DFT results

| Compound | Symmetry | Functional | Result | experiment |
|---|---|---|---|---|
| chopinite Mg3(PO4)2 | P21/c | r2SCAN shifted to the HSE06 gap | refractive index n (λ → ∞) 1.59; electronic part of the relative permittivity (εel) 2.53; n at 589 nm 1.60; birefringence in the long-wavelength limit 0.032; double refraction for 589 nm light 0.033; Abbe value 89 | refractive index = 1.559 (farringtonite, at 589 nm, greatest principal value) |
| NaLi2VBr6 | R3, #146 | r2SCAN+U+rVV10 shifted to the HSE06 gap | refractive index n (λ → ∞) 1.91; electronic part of the relative permittivity (εel) 3.66; n at 589 nm 2.00; birefringence in the long-wavelength limit 0.009; double refraction for 589 nm light 0.022; lowest photon energy with direct absorption coefficient α_dir ≥ 1 μm⁻¹ 2.64 eV | - |
| CaZrTeO6 | P-31c, #163 | r2SCAN shifted to the HSE06 gap | refractive index n (λ → ∞) 1.86; electronic part of the relative permittivity (εel) 3.46; n at 589 nm 1.89; birefringence in the long-wavelength limit 0.116; double refraction for 589 nm light 0.125; Abbe value 42 | - |
| Lu2TiO5 | C2/c, #15 | r2SCAN shifted to the HSE06 gap | refractive index n (λ → ∞) 2.08; electronic part of the relative permittivity (εel) 4.32; n at 589 nm 2.13; birefringence in the long-wavelength limit 0.081; double refraction for 589 nm light 0.087; Abbe value 30 | - |